Simulation summary

Calculations on vacancy-compensated Sr-doped Hf0.5Zr0.5O2 (monoclinic, P21/c) with 3.12% Sr on cation sites and 1.56% vacancies on O sites (coherent with the (001) plane of the polar phase at +2% biaxial strain, in its own most stable orientation, one SQS supercell (Zr16Hf15SrO63)) with r2SCAN+rVV10 yield a volume per cation site of 35.07 Å³ and a mean in-plane stress (tensile positive) of -0.3 GPa. Calculations on Ce-alloyed polar Pca2₁ HfO2 with Ce on 6.25% of cation sites ((001)-oriented film at 0% epitaxial strain, biaxial, one Hf30Ce2O64 special quasirandom structure, uniform switching through the Pbcm phase, oxygen ions passing through the cation planes) with r2SCAN+rVV10 yield a transition-state volume per cation of 32.83 Å³ and a calculated band-gap energy (at the transition state) of 2.4 eV. With r2SCAN+rVV10, we obtain for HfO2 (polar orthorhombic Pca2₁) doped with Cr on 12.5% of the cation sublattice and charge-balanced by vacancies on 3.12% of O sites (zero stress, one Hf28Cr4O62 special quasirandom structure (SQS)) a volume per cation site of 32.74 Å³, an average polar distortion amplitude per anion, measured from the fluorite positions of 0.206 Å and a N↑ − N↓ spin moment per cell, starting from parallel spins of 12 Bohr magnetons. With r2SCAN+rVV10, we obtain for GaN, layered hexagonal, buckling suppressed by constraint, Sc dopant on 33.3% of cation sites (Ga32Sc16N48 SQS supercell, one configuration, coherent with wurtzite (0001) at +3% biaxial strain) a volume per cation site of 23.14 Å³, a c-to-a ratio of 1.362 and a mean in-plane stress (tensile positive) of -5.9 GPa. With r2SCAN+rVV10, we obtain for Si-alloyed polar Pca2₁ ZrO2 with Si on 6.25% of cation sites (+1% biaxially strained (111) film, disorder represented by a single Zr30Si2O64 SQS, concerted polarization flip, polar and spacer layers exchanging roles) (remark: the polar phase is strongly distorted) a transition-state volume per cation of 34.07 Å³ and a calculated band-gap energy (at the transition state) of 4.4 eV. Calculations on wurtzite ZnO with Mg on 66.7% of the cation sites ((0001) film at +1% biaxial strain, one quasi-random Mg32Zn16O48 cell) with r2SCAN+rVV10 yield a volume per cation site of 23.58 Å³, a c-to-a ratio of 1.529, a mean u parameter of 0.3947 and a mean in-plane stress (tensile positive) of 1.7 GPa. With r2SCAN+rVV10, we obtain for tetragonal (P42/nmc) ZrO2 with La on 6.25% of the cation sites and compensating vacancies on 1.56% of the O sites (clamped to the polar phase's (111) plane at +3% biaxial strain, in its own lowest orientation, one quasi-random Zr30La2O63 cell) (remark: the tetragonal cell is distorted, and is tetragonal only on average) a volume per cation site of 35.39 Å³ and a mean in-plane stress (tensile positive) of 4.5 GPa. Calculations on Sb-doped wurtzite AlN with Sb on 16.7% of cation sites (σ = 0, Al40Sb8N48 SQS (one configuration), lowest path found for P reversal of 48 f.u., no constraint on the path) with r2SCAN+rVV10 (remark: the saddle is unconfirmed) yield a transition-state volume per cation of 22.98 Å³, a ratio of lattice constants c/a at the transition state of 1.673 and a calculated band-gap energy (at the transition state) of 0.8 eV. With r2SCAN+rVV10, we obtain for rock salt Al0.83Sc0.17N with compensating vacancies on 4.17% of the cation sites and compensating vacancies on 4.17% of the N sites (zero stress, one Al38Sc8N46 special quasirandom structure (SQS)) a volume per cation site of 17.69 Å³. With r2SCAN+rVV10, we obtain for GaN (wurtzite), Ca content 8.33% and Zr content 8.33% of cation sites ((0001) film, -2% epitaxial strain, one Ga40Ca4Zr4N48 SQS supercell) a volume per cation site of 23.53 Å³, a c-to-a ratio of 1.657, a mean u parameter of 0.3752 and a mean in-plane stress (tensile positive) of -7.4 GPa. Calculations on Si-alloyed polar Pca2₁ Hf0.5Zr0.5O2 with Si on 6.25% of cation sites ((001)-oriented film at -2% epitaxial strain, biaxial, one Hf15Zr15Si2O64 special quasirandom structure, uniform switching through the Pbcm phase, oxygen ions passing through the cation planes) with r2SCAN+rVV10 yield a transition-state volume per cation of 32.48 Å³ and a calculated band-gap energy (at the transition state) of 4.5 eV. With r2SCAN+rVV10, we obtain for ferroelectric Pca21-phase HfO2 with uncompensated V_O (1.56% of O sites) (Hf32O63 supercell, -2% biaxial strain in the (111) film plane) a volume per cation site of 32.23 Å³, an average polar distortion amplitude per anion, measured from the fluorite positions of 0.307 Å and a mean in-plane stress (tensile positive) of -9.1 GPa. With r2SCAN+rVV10, we obtain for ZrO2 (polar orthorhombic Pca2₁) doped with Sc on 6.25% of the cation sublattice and charge-balanced by vacancies on 1.56% of O sites ((111) film, 0% epitaxial strain, one Zr30Sc2O63 SQS supercell) a volume per cation site of 33.90 Å³, an average polar distortion amplitude per anion, measured from the fluorite positions of 0.271 Å and a mean in-plane stress (tensile positive) of 0.0 GPa. With r2SCAN+rVV10, we obtain for GaN (wurtzite), Mg content 33.3% and Ta content 16.7% of cation sites (zero stress, one Ga24Mg16Ta8N48 SQS supercell, coherent switching path through the planar layered-hexagonal structure) a transition-state volume per cation of 23.10 Å³, a ratio of lattice constants c/a at the transition state of 1.277 and a calculated band-gap energy (at the transition state) of 1.9 eV. Calculations on Y-doped wurtzite GaN with Y on 16.7% of cation sites (zero stress, one Ga40Y8N48 special quasirandom structure (SQS)) with r2SCAN+rVV10 yield a volume per cation site of 24.51 Å³, a c-to-a ratio of 1.597 and a mean u parameter of 0.3822. With r2SCAN+rVV10, we obtain for the polar Pca2₁ phase of Hf0.5Zr0.5O2 with 12.5 cat.% La and 12.5 cat.% Nb (zero external stress, single Hf12Zr12La4Nb4O64 SQS cell, concerted ferroelectric switching via tetragonal geometry) a transition-state volume per cation of 35.17 Å³ and a calculated band-gap energy (at the transition state) of 3.6 eV. With r2SCAN+rVV10, we obtain for tetragonal (P42/nmc) ZrO2 with Al on 6.25% of the cation sites and compensating vacancies on 1.56% of the O sites (clamped to the polar phase's (001) plane at +1% biaxial strain, in its own lowest orientation, one quasi-random Zr30Al2O63 cell) (remark: the tetragonal cell is distorted, and is tetragonal only on average) a volume per cation site of 34.08 Å³ and a mean in-plane stress (tensile positive) of 3.1 GPa. Calculations on Al0.67Sc0.33N in the NaCl (B1) structure containing 4.17% boron on the metal sites (zero stress, one Al30Sc16B2N48 special quasirandom structure (SQS)) with r2SCAN+rVV10 yield a volume per cation site of 18.81 Å³. With r2SCAN+rVV10, we obtain for Al0.75Sc0.25N, layered hexagonal, buckling suppressed by constraint, B dopant on 4.17% of cation sites (zero stress, one Al34Sc12B2N48 special quasirandom structure (SQS)) a volume per cation site of 20.96 Å³ and a c-to-a ratio of 1.289. With r2SCAN+rVV10, we obtain for rock salt GaN with Dy on 8.33% of the cation sites (stress-free, one quasi-random Ga44Dy4N48 cell) a volume per cation site of 19.68 Å³. With r2SCAN+rVV10, we obtain for vacancy-compensated Ba-doped HfO2 (monoclinic, P21/c) with 3.12% Ba on cation sites and 1.56% vacancies on O sites (coherent with the (001) plane of the polar phase at -2% biaxial strain, in its own most stable orientation, one SQS supercell (Hf31BaO63)) a volume per cation site of 33.47 Å³ and a mean in-plane stress (tensile positive) of -9.5 GPa. Calculations on GaN (wurtzite), Zn content 4.17% and Nb content 2.08% of cation sites (σ = 0, Ga45Zn2NbN48 SQS (one configuration), lowest path found for P reversal of 48 f.u., no constraint on the path) with r2SCAN+rVV10 yield a transition-state volume per cation of 23.36 Å³, a ratio of lattice constants c/a at the transition state of 1.647 and a calculated band-gap energy (at the transition state) of 2.0 eV. Calculations on rs-GaN with 33.3 cation% Ca and 16.7 cation% Ta (zero stress, one Ga24Ca16Ta8N48 special quasirandom structure (SQS)) with r2SCAN+rVV10 yield a volume per cation site of 23.72 Å³. With r2SCAN+rVV10, we obtain for Lu-doped, O-deficient tetragonal HfO2 (P42/nmc) with Lu on 6.25% of cation sites and compensating vacancies on 1.56% of O sites (zero stress, one Hf30Lu2O63 special quasirandom structure (SQS)) a volume per cation site of 32.98 Å³.